crystal & symmetry & case & theory & remark & minimum F-B distance [Å] & shortest distance from F to any B site of the undistorted host lattice [Å] & jump length of F [Å] \\
\hline
NbB2 & P6/mmm & F migration by the interstitial mechanism, at the highest saddle for diffusion within the (001) plane, F next to 2 B & r2SCAN & the real crystal is probably full of vacancies, unlike this ideal one & 1.50 & 1.14 & 0.97 \\